First-principles data

palladium silver sulfide (PdAgS4) [No. 13], (0 1 0) face, 11.6 Å film
functional: r2SCAN
density of states within about 0.2 eV of the Fermi energy: 0.567 states/eV per atom

In4NP3 (11-20) surface [No. 156], 8.0 Å film
functional: BEEF-vdW
E_vac − E_VBM: 5.55 eV

intermetallic SrRh2Sn2 (1 0 1) surface [No. 139], 12.3 Å film
functional: MS-PBEl
electron work function: 4.08 eV

Ga4Al4As7Sb [No. 8], germanium-for-aluminum substitution (site 4 of 4), 1 in 8
functional: HSE06
remark: doubtful
computed maximum gap around the Fermi energy: 0.422 eV
total spin moment per cell: 0.001 Bohr magnetons
largest local magnetic moment (spin contribution): 0.000 Bohr magnetons

Zr8NO2, (10-10)-oriented film, about 12 Å thick (on the ordered crystal's own axes)
functional: HSEsol
electron work function: 3.15 eV

HfPd2Ag [P4/mmm], (110) surface, 12.0 Å film
functional: LDA (VWN)
density of states within about 0.2 eV of the Fermi energy: 0.409 states/eV per atom

intermetallic Pd5Sn7 [No. 107]
functional: HLE17
density of states within about 0.4 eV of the Fermi energy: 0.378 states/eV per atom

V4SiSe8 (0 0 1) surface [No. 216], 5.0 Å film
functional: PBEsol
γ_surf: 0.35 J/m²